transition-state theory on rev-vdW-DF2//r2SCAN+rVV10 run on methylated a-SiO2 (SiOCH model) with 2.8 Si-CH3 and 1.4 OH per nm², reaction O-H* + Mn(iPr-amd)2 → O-Mn(iPr-amd)* + HiPr-amd (Mn(iPr-amd)2 = bis(N,N'-diisopropylacetamidinato)manganese), lateral cell area 1.45 nm², under 10 Pa of gas (remark: this method missed its lab check on sticking probabilities; an upper limit; no saddle was found; one patch of a glass that a learned potential made; the slab may have a lower form) finished: log10 of the net rate per site in s⁻¹, ignoring competing reactions (150 °C) = 4.1, log10 of the net rate per site in s⁻¹, ignoring competing reactions (250 °C) = 4.1, log10 of the net rate per site in s⁻¹, ignoring competing reactions (350 °C) = 4.0, log10 of the net rate per site in s⁻¹, ignoring competing reactions (450 °C) = 4.0
transition-state theory on optB88-vdW//r2SCAN+rVV10 run on OH-terminated amorphous HfO2 (6.7 OH nm⁻²), reaction HfCl4 → HfCl3* + Cl* at a full inhibitor layer of 1-hexyne (bound by BuCCH + OH* → C6H9* + H2O; 5.0 per nm²), less one molecule per cell,, lateral cell area 1.19 nm², under 10 Pa of gas (remark: not checked against measurements; from a constrained structure, not a true saddle; one patch of a glass that a learned potential made; the product can fall back, so it assumes a further step that takes 1 s; the top may be a constrained point on the way into the layer; with estimated vibrations) finished: log10 of the net rate per site in s⁻¹, ignoring competing reactions (150 °C) = 1.1, log10 of the net rate per site in s⁻¹, ignoring competing reactions (250 °C) = -1.4, log10 of the net rate per site in s⁻¹, ignoring competing reactions (350 °C) = -3.3
transition-state theory on r2SCAN+rVV10 run on molybdenum (110) surface with an ordered (2×1) oxygen adlayer in three-fold hollows at half-monolayer coverage, reaction MoO2Cl2 → MoO2Cl* + Cl* at a full inhibitor layer of butanethiol (bound by BuSH → C4H9S* + ½ H2; 5.0 per nm²), less one molecule per cell,, lateral cell area 1.82 nm², under 10 Pa of gas (remark: not checked against measurements; from a constrained structure, not a true saddle; the product can fall back, so it assumes a further step that takes 1 s; the reference layer relaxed to a lower form; the top may be a constrained point on the way into the layer; with estimated vibrations) finished: log10 of the net rate per site in s⁻¹, ignoring competing reactions (250 °C) = -11.8, log10 of the net rate per site in s⁻¹, ignoring competing reactions (400 °C) = -12.5, log10 of the net rate per site in s⁻¹, ignoring competing reactions (550 °C) = -12.9
transition-state theory on r2SCAN+rVV10 run on clean Cu(110) surface, reaction C4H9S* → C4H8 + SH* at a full inhibitor layer of butanethiol (bound by BuSH → C4H9S* + ½ H2; 5.6 per nm²), supercell area of 1.08 nm² (remark: this method missed its lab check on layers' densities and losses; a surface atom is also pulled from its site; other bonds change too; with estimated vibrations) finished: log10 of the net rate per site in s⁻¹, ignoring competing reactions (150 °C) = -4.6, log10 of the net rate per site in s⁻¹, ignoring competing reactions (250 °C) = -1.1, log10 of the net rate per site in s⁻¹, ignoring competing reactions (350 °C) = 1.2, log10 of the net rate per site in s⁻¹, ignoring competing reactions (450 °C) = 2.9
transition-state theory on rev-vdW-DF2//r2SCAN+rVV10 run on clean W(110) surface, reaction Hf(NMe2)4 → Hf(NMe2)3* + NMe2* (Hf(NMe2)4 = tetrakis(dimethylamido)hafnium) at a full inhibitor layer of pentanenitrile (bound by BuCN → C5H8N* + ½ H2; 2.7 per nm²), lateral cell area 1.48 nm², under 10 Pa of gas (remark: not checked against measurements; the product can fall back, so it assumes a further step that takes 1 s; with estimated vibrations) finished: log10 of the net rate per site in s⁻¹, ignoring competing reactions (150 °C) = -26.1, log10 of the net rate per site in s⁻¹, ignoring competing reactions (250 °C) = -24.9, log10 of the net rate per site in s⁻¹, ignoring competing reactions (350 °C) = -24.0
transition-state theory on optB88-vdW//r2SCAN+rVV10 run on amorphous WO3 with 4.1 OH per nm² (a model of tungsten's native oxide), carrying the product of O-H* + Ru(acac)3 → O-Ru(acac)2* + Hacac, reaction Ru(acac)2* + H2 → RuH(acac)* + Hacac, lateral cell area 1.46 nm², under 10 Pa of gas (remark: not checked against measurements; an approximate top, which may be no true saddle; an unconfirmed saddle; one patch of a glass that a learned potential made; the precursor's own reaction is doubtful; with estimated vibrations) finished: log10 of the net rate per site in s⁻¹, ignoring competing reactions (150 °C) = -13.6, log10 of the net rate per site in s⁻¹, ignoring competing reactions (250 °C) = -10.4, log10 of the net rate per site in s⁻¹, ignoring competing reactions (350 °C) = -8.2, log10 of the net rate per site in s⁻¹, ignoring competing reactions (450 °C) = -6.6
transition-state theory on r2SCAN+rVV10 run on clean tungsten-terminated WC(0001), reaction Ru(tmm)(CO)3 → C7H5O3Ru* + H* (by C-H scission; Ru(tmm)(CO)3 = tricarbonyl(trimethylenemethane)ruthenium) at a full inhibitor layer of aniline (bound by aniline → C6H6N* + ½ H2; 3.4 per nm²), less one molecule per cell,, lateral cell area 0.88 nm², under 10 Pa of gas (remark: not checked against measurements; the layer has a lower form; with estimated vibrations) finished: log10 of the net rate per site in s⁻¹, ignoring competing reactions (150 °C) = 4.2, log10 of the net rate per site in s⁻¹, ignoring competing reactions (250 °C) = 4.2, log10 of the net rate per site in s⁻¹, ignoring competing reactions (350 °C) = 4.1
transition-state theory on optB88-vdW//r2SCAN+rVV10 run on clean Ru(0001) surface, reaction Ru(tmm)(CO)3 → C7H5O3Ru* + H* (by C-H scission; Ru(tmm)(CO)3 = tricarbonyl(trimethylenemethane)ruthenium) at a full inhibitor layer of 1,3-dimethylimidazol-2-ylidene (bound by IMe → C5H7N2* + ½ H2; 3.8 per nm²), less one molecule per cell,, lateral cell area 1.57 nm², under 10 Pa of gas (remark: not checked against measurements; assumes that the H is carried off; the top may be a constrained point on the way into the layer; with estimated vibrations) finished: log10 of the net rate per site in s⁻¹, ignoring competing reactions (150 °C) = -0.9, log10 of the net rate per site in s⁻¹, ignoring competing reactions (250 °C) = -1.0, log10 of the net rate per site in s⁻¹, ignoring competing reactions (350 °C) = -1.0
transition-state theory on optB88-vdW//r2SCAN+rVV10 run on clean TiN (100) facet, reaction Mo(CO)6 → Mo(CO)5* + CO* at a full inhibitor layer of butyltrihydroxysilane (bound by Si(nBu)(OH)3 → SiC4H11O3* + ½ H2; 5.6 per nm²), lateral cell area 1.78 nm², under 10 Pa of gas (remark: not checked against measurements; a structure isn't fully relaxed; a surface atom is drawn up, over an unknown barrier; from a constrained structure, not a true saddle; its electronic state is in doubt; the final products' energy is unknown; with estimated vibrations) finished: log10 of the net rate per site in s⁻¹, ignoring competing reactions (150 °C) = -114.9, log10 of the net rate per site in s⁻¹, ignoring competing reactions (250 °C) = -93.3, log10 of the net rate per site in s⁻¹, ignoring competing reactions (350 °C) = -78.6
transition-state theory on rev-vdW-DF2//r2SCAN+rVV10 run on clean Ir(111) surface, reaction Ru(EtCp)2 → Ru(EtCp)* + EtCp* (Ru(EtCp)2 = bis(ethylcyclopentadienyl)ruthenium) at a full inhibitor layer of (dimethylamino)trimethylsilane (bound by SiMe3(NMe2) → SiC5H14N* + ½ H2; 1.9 per nm²), lateral cell area 1.59 nm², under 10 Pa of gas (remark: not checked against measurements; a higher saddle may lie on the way; from a constrained structure, not a true saddle; the inhibitors move aside, over an unknown barrier; the product can fall back, so it assumes a further step that takes 1 s; the top may be a constrained point on the way into the layer; with estimated vibrations) finished: log10 of the net rate per site in s⁻¹, ignoring competing reactions (150 °C) = -36.4, log10 of the net rate per site in s⁻¹, ignoring competing reactions (250 °C) = -32.3, log10 of the net rate per site in s⁻¹, ignoring competing reactions (350 °C) = -29.4
transition-state theory on rev-vdW-DF2//r2SCAN+rVV10 run on amorphous Al2O3 with 7.2 OH per nm², reaction O-H* + SiPh(OMe)3 → O-SiPh(OMe)2* + MeOH (SiPh(OMe)3 = trimethoxy(phenyl)silane), 2.22 nm² cell, gas at 10 Pa (remark: this method missed its lab check on sticking probabilities; a higher saddle may lie on the way; an unconfirmed saddle; from a constrained structure, not a true saddle; one patch of a glass that a learned potential made; the saddle may be that of another motion; the slab has a lower form) finished: log10 of the net rate per site in s⁻¹, ignoring competing reactions (150 °C) = -2.0, log10 of the net rate per site in s⁻¹, ignoring competing reactions (250 °C) = -2.5, log10 of the net rate per site in s⁻¹, ignoring competing reactions (350 °C) = -2.9, log10 of the net rate per site in s⁻¹, ignoring competing reactions (450 °C) = -3.2
transition-state theory on r2SCAN+rVV10 run on wz-CoO(0001) with 5.7 bridging OH nm⁻², as a model of the native oxide on cobalt, reaction O-[C6H11]* + Ru(EtCp)2 → O-Ru(EtCp)* + [C6H11]EtCp (Ru(EtCp)2 = bis(ethylcyclopentadienyl)ruthenium) at a full inhibitor layer of 3-hexyne (bound by hexyne + H* → C6H11*; 2.8 per nm²), lateral cell area 1.40 nm², under 10 Pa of gas (remark: not checked against measurements; from a constrained structure, not a true saddle; the final products' energy is unknown; with estimated vibrations) finished: log10 of the net rate per site in s⁻¹, ignoring competing reactions (150 °C) = -67.9, log10 of the net rate per site in s⁻¹, ignoring competing reactions (250 °C) = -55.1, log10 of the net rate per site in s⁻¹, ignoring competing reactions (350 °C) = -46.4
transition-state theory on r2SCAN+rVV10 run on clean distorted cubic-phase TaN(100), reaction Ru(dmbd)(CO)3 → Ru(dmbd)(CO)2* + CO* (Ru(dmbd)(CO)3 = tricarbonyl(2,3-dimethylbutadiene)ruthenium), lateral cell area 1.54 nm², under 10 Pa of gas (remark: this method missed its lab check on sticking probabilities; a lower path may exist; a structure isn't fully relaxed; an unconfirmed saddle; includes a rearrangement of the surface; its electronic state is in doubt; the adsorbed molecule has a nearly broken bond; the ideal slab's distortion is peculiar to this cell; the product can fall back, so it assumes a further step that takes 1 s; with estimated vibrations) finished: log10 of the net rate per site in s⁻¹, ignoring competing reactions (150 °C) = -6.8, log10 of the net rate per site in s⁻¹, ignoring competing reactions (250 °C) = -5.4, log10 of the net rate per site in s⁻¹, ignoring competing reactions (350 °C) = -4.4, log10 of the net rate per site in s⁻¹, ignoring competing reactions (450 °C) = -3.7